Computed values

Calculations on orthorhombic Ti3NTe (Cmcm, #63) with r2SCAN yield a density of states within about 0.4 eV of the Fermi level of 0.680 states/eV per atom.
With HSE12s, we obtain for a (010) surface slab of RhCu5 (~7 Å thick) a density of states within about 0.2 eV of the Fermi level of 0.255 states/eV per atom.
Calculations on B-site Ge in monoclinic BaBOF3 (P21/c, #14) (substituted fraction x = 1/8) with HSE06 yield a lattice constant a of 4.724 Å, a lattice constant b of 15.98 Å, a lattice constant c of 4.424 Å, a mean distance from the doped site to its 4 nearest neighbours of 1.846 Å and a change in volume per atom of 3.902 %.
Calculations on a 2D form of rhombohedral In2S2Se (R-3m, #166) (N = 2 layers) with r2SCAN+D4 (remark: doubtful: the cells may differ in a second way, such as a distortion that only some of them made, so their differences needn't come from the stated change) yield an ionization potential of 6.74 eV.
Calculations on a (11-20) surface slab of Y2CF2 (slab thickness of about 7 Å, indexed in the ordered cell, Y atoms nearest the surface replaced with Sc) with HSE06 yield a theoretical band gap of 2.52 eV.
With r2SCAN, we obtain for monoclinic SrGa4O7 (C2/c, #15) a formation energy of -2.32 eV/atom.
With RS-DDH, we obtain for hexagonal BaCdOSe (P63mc, #186) a theoretical widest gap near the Fermi level of 2.981 eV and a theoretical gap between filled and empty levels of 2.981 eV.
Calculations on a neutral Na-on-Br antisite in cubic Na4BrI3 (Pm-3m, #221) (cell size N_atoms = 32) with DD-RSH-CAM yield a theoretical widest gap near the Fermi level of 3.737 eV and a theoretical gap between filled and empty levels of 2.630 eV.
With r2SCAN, we obtain for PtSiS3 (C2/m) (remark: doubtful: it includes the strain energy of another functional's geometry) a formation energy of -0.65 eV/atom.
With PBEsol, we obtain for Fe4Pd2Pt3 (Fmm2) a volume of 13.5 Å³/atom.
With LDA, we obtain for a (110) film of Ta2NbRu2Cu (about 8 Å thick) a work function of 4.38 eV.
With HSE06, we obtain for ζ-Cu10Sn3 (P63/m, #176) a formation energy of -0.05 eV/atom.
With optPBE-vdW, we obtain for the (101) surface of Cs2TeCl4I2 (I4/mmm) (12.5 Å film) an electron affinity of 3.81 eV.
Calculations on a (001) surface slab of Co5Ni2 (thickness ≈ 11 Å, indexed as {210} in the underlying cubic cell, Ru substituted for the outermost Co) with PBEsol yield a magnetic moment of 1.34 μB/atom.
Calculations on tetragonal BaNi2Ga2(100) (I4/mmm, #139) (d_slab = 4.2 Å) with HSEsol (remark: doubtful: it includes the strain energy of another functional's geometry) yield a surface energy of 0.88 J/m2.
Calculations on a neutral F vacancy defect (6-fold site) in tetragonal Cs2KZrOF5 (I4mm, #107) (cell size N_atoms = 30) with r2SCAN yield a mean outward shift of the defect site's first shell of neighbours of 0.056 Å and a largest shift of a host atom of 0.056 Å.